First-principles data

| Crystal | Space group | Case | Theory | κph ∥ a [W/(m·K)] | Lattice contribution to the b-axis thermal conductivity [W/(m·K)] | κL,c [W/(m·K)] |
|---|---|---|---|---|---|---|
| GeO | Pmn21 | at 300 K | r2SCAN+rVV10 | 25 | 3.1 | 12 |